Computed values

harmonic transition-state theory on rev-vdW-DF2 predicts that dissociation of adsorbed SiH3OC(CH3)(CHC(CH3)(O)) into adsorbed SiH2OC(CH3)(CHC(CH3)(O)) and an adsorbed H atom on the (111) surface of Cu (remark: this method missed its lab check on barriers; it probably has a faster way to split) has a log10 of the reverse rate constant in s⁻¹ at 300 °C, per site at unit coverages of 7.6 and a log10 of the reactive uptake coefficient per gas-surface collision at T = 300 °C of 0.0.

harmonic transition-state theory on RPBE//rev-vdW-DF2 gives the reaction Ti(CH3)2Cp2* → Ti(cyclo[CCHCHCHCH])(CH3)2(Cp)* + H* on Si-terminated C54-TiSi2(111) (remark: the reactant is unbound in this method, so this means little) a base-10 logarithm of the forward reaction rate constant in s⁻¹ at 200 °C of -4.3, a base-10 logarithm of the forward reaction rate constant in s⁻¹ at 300 °C of -1.6 and a base-10 logarithm of the forward reaction rate constant in s⁻¹ at 400 °C of 0.3.